Simulation summary

PBE run on NbV5Sn2 [No. 115] finished: mixing energy relative to V3Sn and Nb3Sn in the Pm-3n structure = 20.53 meV atom⁻¹
r2SCAN run on hexagonal MoP(11-20) surface, slab thickness = 11.2 Å (remark: doubtful: it includes the strain energy of another functional's geometry) finished: γ_surf = 2.6 J/m²